DFT results

At the r²SCAN+rVV10 level, Cs2TeSe2 (space group Pmmn) shows a magnetic moment per atom of 0.0 μB per atom.

According to DFT (r2SCAN), orthorhombic AsGa3S3 (space group Pmn21) has a magnetic moment per atom of 0.0 μB per atom.